## TaTiW₂ intermetallic [P4₂/mmc]
PET-OMat-S (machine-learned potential) results
isotropic aggregate V_S: 1.566 km s⁻¹
θ_D from elastic constants: 207.4 K

## CdMg4SeTe4 [Imm2]
DFT (r2SCAN) results
isotropic aggregate V_S: 1.865 km s⁻¹
θ_D from elastic constants: 195.2 K

## MnPd₆In intermetallic [Cmcm]
MACE-MPA-0 (machine-learned potential) results
isotropic aggregate V_S: 2.132 km s⁻¹
θ_D from elastic constants: 283.0 K

## Rb₃NaAg₂Bi₂ intermetallic [Pm]
DFT-PBEsol results
isotropic aggregate V_S: 1.115 km s⁻¹
θ_D from elastic constants: 113.0 K